Mg3Rh2PdIn3 (space group P-62m), neutral Pd-on-In antisite, 27-atom cell, from the pure elements by r2SCAN => E$_f$ 0.18 eV